Simulation summary

rev-vdW-DF2//r2SCAN+rVV10 predicts that MoO2Br2 adsorbed on a full inhibitor layer of butanethiol (bound by BuSH → C4H9S* + ½ H2; 6.1 per nm²), less one molecule per cell, on clean (110) surface of tungsten (slab cell with a surface area of 1.48 nm²) (remark: not checked against measurements; it binds more strongly between the inhibitors; the adsorbed precursor is ionized, so this holds only at about one per cell; the reference layer relaxed to a lower form) has a non-dissociative adsorption energy (negative if bound) of -0.88 eV.

r2SCAN+rVV10 predicts that the reaction [C6H5N]H* + MoO2(acac)2 → [C6H5N]MoO2(acac)* + Hacac (MoO2(acac)2 = bis(acetylacetonato)dioxomolybdenum) at a full inhibitor layer of aniline (bound by aniline + OH* → C6H6N* + H2O; 4.5 per nm²), less one molecule per cell, on amorphous Al2O3 with 7.2 OH per nm² (1.11 nm² cell) (remark: not checked against measurements; crowded by its periodic images; one patch of a glass that a learned potential made; the slab has a lower form) has a transition-state energy relative to the adsorbed state of 1.59 eV.

optB88-vdW//r2SCAN+rVV10 predicts that the reaction Si-H* + Ge2H6 → Si-GeH2(GeH3)* + H2 on Si(110), with one H on each top Si atom (1.25 nm² cell) (remark: not checked against measurements) has a ΔE, separated reactants → adsorbed products of -0.47 eV, a ΔE$_{r}$ for non-interacting reactants going to non-interacting products of -0.40 eV and a ΔE$_{des}$ (gaseous product) of 0.07 eV.

r2SCAN+rVV10 gives pentakis(dimethylamido)tantalum adsorbed on amorphous-like RuO$_{2}$ layer on Ru(0001) with 3.8 surface OH per nm² (modelling Ru's native oxide) (slab cell with a surface area of 1.57 nm²) (remark: not checked against measurements; one patch of a glass that a learned potential made) a non-dissociative adsorption energy (negative if bound) of -2.51 eV.

transition-state theory on r2SCAN+rVV10 predicts that the reaction O-H* + Ru(dmbd)(CO)3 → O-Ru(CO)3(dmbd·H)* (Ru(dmbd)(CO)3 = tricarbonyl(2,3-dimethylbutadiene)ruthenium) on monoclinic HfO$_{2}$(-111) hydroxylated to 2.3 OH/nm² at terminal sites and 2.3 OH/nm² at bridging sites (at a gas pressure of 10 Pa, in a 1.31 nm² simulation cell) (remark: this method missed its lab check on sticking probabilities; a lower path may exist; with estimated vibrations) has a log10(A / s⁻¹) for the reaction from the adsorbed state at 250 °C of 11.8 and a decadic logarithm of the rate coefficient in s⁻¹ for reaction out of the adsorbed state at 250 °C of -5.7.

transition-state theory on optB88-vdW//r2SCAN+rVV10 predicts that the reaction RuEt(CO)2* + H2 → RuH(CO)2* + C2H6 on Cu2O(100) with 5.6 bridging OH per nm² (a model of copper's native oxide), carrying the product of O-H* + RuCpEt(CO)2 → O-RuEt(CO)2* + CpH (at a gas pressure of 10 Pa, in a 1.43 nm² simulation cell) (remark: not checked against measurements; its electronic state is in doubt; the path was followed in a higher electronic state; the precursor's own reaction is doubtful) has an Arrhenius activation energy for desorption of the gaseous product at 250 °C of 0.27 eV and a log10[k$_{des}$(product) (s⁻¹)] at 250 °C of 11.6.

optB88-vdW//r2SCAN+rVV10 predicts that the reaction O-H* + TiBr4 → O-TiBr3* + HBr at a full inhibitor layer of (dimethylamino)trimethylsilane (bound by SiMe3(NMe2) + H* → SiC3H9* + C2H7N; 2.8 per nm²), less one molecule per cell, on amorphous SiO$_{2}$ with 4.1 OH/nm² (slab cell with a surface area of 1.45 nm²) (remark: not checked against measurements; one patch of a glass that a learned potential made; the slab has a lower form) has a TS energy relative to separated reactants of 0.13 eV, a transition-state energy relative to the adsorbed state of 0.83 eV, an inhibitor-induced shift in transition-state energy (inhibited minus uninhibited surface, each at its best site) of 0.37 eV, a ΔE, separated reactants → adsorbed products of -0.30 eV and a ΔE$_{r}$ for non-interacting reactants going to non-interacting products of 0.08 eV.

rev-vdW-DF2//r2SCAN+rVV10 predicts that the reaction MoOF3* + H2 → MoHOF2* + HF on amorphous Ta$_{2}$O$_{5}$ with 4.7 OH per nm², carrying the product of O-H* + MoOF$_{4}$ → O-MoOF$_{3}$* + HF (slab cell with a surface area of 1.27 nm²) (remark: not checked against measurements; one patch of a glass that a learned potential made; the precursor's own reaction is doubtful; the slab has a lower form) has a ΔE, separated reactants → adsorbed products of 1.12 eV, a ΔE$_{r}$ for non-interacting reactants going to non-interacting products of 1.45 eV and a ΔE$_{des}$ (gaseous product) of 0.34 eV.

r2SCAN+rVV10 predicts that the reaction 2 PC6H6O3* → PC6H6O2* + PC6H5O3* + HO* at a full inhibitor layer of phenylphosphonic acid (bound by PhPO3H2 → PC6H6O3* + ½ H2; 4.7 per nm²) on clean (111) surface of copper (slab cell with a surface area of 1.48 nm²) has a Bader charge of the reacting Cu atom at the transition state of 0.12 e, a Bader charge of the reacting P atom at the transition state of 2.53 e and a Bader charge of the reacting O atom at the transition state of -1.18 e.

optB88-vdW//r2SCAN+rVV10 gives the reaction O-H* + Ru(EtCp)2 → O-Ru(EtCp)* + EtCpH (Ru(EtCp)2 = bis(ethylcyclopentadienyl)ruthenium) on hexagonal La$_{2}$O$_{3}$(0001) surface with a hydroxyl density of 10.0 OH/nm² (slab cell with a surface area of 1.20 nm²) (remark: r2SCAN+rVV10 missed its lab check on barriers; the slab has a lower form; the surface has many forms, and lower ones may exist) a transition-state energy relative to the adsorbed state of 2.18 eV and a TS energy relative to separated reactants of 1.08 eV.

transition-state theory on r2SCAN+rVV10 predicts that tricarbonyl(trimethylenemethane)ruthenium adsorbed on a full inhibitor layer of pyridine (bound by pyridine → C5H4N* + ½ H2; 4.2 per nm²) on clean (111) surface of platinum (at a gas pressure of 10 Pa, in a 1.67 nm² simulation cell) (remark: not checked against measurements; with estimated vibrations) has a common logarithm of the fraction of sites occupied by the intact molecule at equilibrium at 250 °C, disregarding reactions of -9.6.

transition-state theory on rev-vdW-DF2//r2SCAN+rVV10 gives the reaction Ta(NtBu)(NMe2)3 → Ta(NtBu)(NMe2)2* + NMe2* (Ta(NtBu)(NMe2)3 = (tert-butylimido)tris(dimethylamido)tantalum) at a full inhibitor layer of aniline (bound by aniline → C6H6N* + ½ H2; 2.6 per nm²) on clean (110) surface of molybdenum (at a gas pressure of 10 Pa, in a 1.54 nm² simulation cell) (remark: not checked against measurements; from a constrained structure, not a true saddle; the final products' energy is unknown; with estimated vibrations) a base-10 logarithm of the per-site net rate in s⁻¹ at 150 °C, assuming no competing reactions of -40.2, a base-10 logarithm of the per-site net rate in s⁻¹ at 250 °C, assuming no competing reactions of -33.7 and a base-10 logarithm of the per-site net rate in s⁻¹ at 350 °C, assuming no competing reactions of -29.3.

transition-state theory on r2SCAN+rVV10 predicts that the reaction Ir(acac)3 → Ir(acac)2* + acac* (Ir(acac)3 = tris(acetylacetonato)iridium) on bare Ru(0001) (1.57 nm² cell, gas at 10 Pa) (remark: this method missed its lab check on sticking probabilities; crowded by its periodic images; the adsorbed molecule has a nearly broken bond; the product can fall back, so it assumes a further step that takes 1 s; with estimated vibrations) has a base-10 logarithm of the per-site net rate in s⁻¹ at 150 °C, assuming no competing reactions of -3.9, a base-10 logarithm of the per-site net rate in s⁻¹ at 250 °C, assuming no competing reactions of -2.1, a base-10 logarithm of the per-site net rate in s⁻¹ at 350 °C, assuming no competing reactions of -1.8 and a base-10 logarithm of the per-site net rate in s⁻¹ at 450 °C, assuming no competing reactions of -1.5.

optB88-vdW//r2SCAN+rVV10 predicts that the reaction N-H* + HfCp(NMe2)3 → N-Hf(C5H5)(NMe2)2* + HNMe2 (HfCp(NMe2)3 = (cyclopentadienyl)tris(dimethylamido)hafnium) on β-Si$_{3}$N$_{4}$(0001) slab with coverages of 6.0 nm⁻² for Si-H and 6.0 nm⁻² for NH (slab cell with a surface area of 1.50 nm²) (remark: not checked against measurements; the gaseous product is hardly bound there) has a ΔE, separated reactants → adsorbed products of 0.30 eV.

r2SCAN+rVV10 gives MoF6 adsorbed on 4H-SiC(0001) slab with every top-layer silicon atom terminated by one hydrogen atom (slab cell with a surface area of 0.98 nm²) (remark: an electron probably moves on adsorption; on the hexagonally stacked one of this polytype's two terraces) an adsorption-induced change in cell dipole moment, positive with the positive end outward of -0.07 e Å, a ZPE correction to the adsorption energy of 0.00 eV and a harmonic ΔS of adsorption at 250 °C and 1 bar of -136 J/(mol K).

transition-state theory on optB88-vdW//r2SCAN+rVV10 predicts that the reaction Ru(tmm)(CO)3 → Ru(tmm)(CO)2* + CO (Ru(tmm)(CO)3 = tricarbonyl(trimethylenemethane)ruthenium) at a full inhibitor layer of butanethiol (bound by BuSH + OH* → C4H9S* + H2O; 4.1 per nm²) on amorphous MoO3 with 4.1 OH per nm² (a model of molybdenum's native oxide) (1.46 nm² cell, gas at 10 Pa) (remark: not checked against measurements; an unconfirmed saddle; one patch of a glass that a learned potential made; the separated products may be too high; with estimated vibrations) has a base-10 logarithm of the per-site net rate in s⁻¹ at 150 °C, assuming no competing reactions of -20.6, a base-10 logarithm of the per-site net rate in s⁻¹ at 250 °C, assuming no competing reactions of -16.6 and a base-10 logarithm of the per-site net rate in s⁻¹ at 350 °C, assuming no competing reactions of -13.8.